DFT results

Task: estimate the r2SCAN+rVV10 result for BaAg2GeSe4 (I222, orthorhombic).
Answer: average Bader volume of Ag 22.3 Å3, average Bader volume of Ba 27.1 Å3, average Bader volume of Ge 15.0 Å3 and average Bader volume of Se 31.0 Å3

Task: estimate the r2SCAN+U result for CaMnMo2O8 (I-4m2, tetragonal).
Answer: average Bader volume of Ca 11.3 Å3, average Bader volume of Mn 10.7 Å3, average Bader volume of Mo 10.7 Å3 and average Bader volume of O 15.7 Å3

Task: estimate the r²SCAN result for Ba3Au4Zn7 (C2/m, monoclinic).
Answer: average Bader volume of Ba 25.5 Å3, average Bader volume of Au 28.7 Å3 and average Bader volume of Zn 17.8 Å3

Q: What does r²SCAN give for Li2HgGeF8 (C2/m, monoclinic)?
A: The average Bader volume of Li is 3.3 Å3, the average Bader volume of Hg is 18.8 Å3, the average Bader volume of Ge is 5.4 Å3 and the average Bader volume of F is 14.0 Å3.

Q: What does r2SCAN+rVV10 give for BiCu2Se3 (C2/m, monoclinic)?
A: The average Bader volume of Bi is 24.5 Å3, the average Bader volume of Cu is 13.6 Å3 and the average Bader volume of Se is 29.0 Å3.

Task: estimate the r²SCAN result for Ca2PdGa3Al4 (P-4m2, tetragonal).
Answer: average Bader volume of Ca 14.4 Å3, average Bader volume of Pd 27.8 Å3, average Bader volume of Ga 29.5 Å3 and average Bader volume of Al 12.4 Å3

Task: estimate the r²SCAN result for Y2RhPt3Si4 (P-4m2).
Answer: average Bader volume of Y 14.6 Å3, average Bader volume of Rh 18.9 Å3, average Bader volume of Pt 24.5 Å3 and average Bader volume of Si 11.8 Å3

Q: What does r2SCAN+U give for thulium manganite (P63cm, hexagonal)?
A: The average Bader volume of Tm is 11.8 Å3, the average Bader volume of Mn is 9.1 Å3 and the average Bader volume of O is 13.0 Å3.

Task: estimate the r²SCAN result for Pd2ZrGe (Cmcm).
Answer: average Bader volume of Pd 18.8 Å3, average Bader volume of Zr 14.1 Å3 and average Bader volume of Ge 15.1 Å3

Q: What does r²SCAN give for CaPd2Sb (Pnma, orthorhombic)?
A: The average Bader volume of Ca is 14.2 Å3, the average Bader volume of Pd is 23.1 Å3 and the average Bader volume of Sb is 23.9 Å3.

Q: What does r2SCAN+rVV10 give for Rb2MgSnTe4 (I-42m, tetragonal)?
A: The average Bader volume of Rb is 27.4 Å3, the average Bader volume of Mg is 7.8 Å3, the average Bader volume of Sn is 24.6 Å3 and the average Bader volume of Te is 49.7 Å3.

Task: estimate the r²SCAN result for ScZn2In (P4/mmm, tetragonal).
Answer: average Bader volume of Sc 11.9 Å3, average Bader volume of Zn 18.9 Å3 and average Bader volume of In 23.4 Å3

Q: What does r²SCAN give for shandite-type Pd3Pb2Se2?
A: The average Bader volume of Pd is 18.4 Å3, the average Bader volume of Pb is 23.8 Å3 and the average Bader volume of Se is 24.6 Å3.

Task: estimate the r2SCAN+rVV10 result for Ag2TeSe2 (C2/m, monoclinic).
Answer: average Bader volume of Ag 19.2 Å3, average Bader volume of Te 32.2 Å3 and average Bader volume of Se 24.7 Å3

Q: What does r²SCAN give for K2H2P2O6·H2O (P21/c, monoclinic)?
A: The average Bader volume of K is 20.4 Å3, the average Bader volume of H is 1.6 Å3, the average Bader volume of P is 5.7 Å3 and the average Bader volume of O is 18.9 Å3.

Task: estimate the r²SCAN result for LaPd2PtSi (I4mm, tetragonal).
Answer: average Bader volume of La 20.0 Å3, average Bader volume of Pd 19.1 Å3, average Bader volume of Pt 23.5 Å3 and average Bader volume of Si 11.9 Å3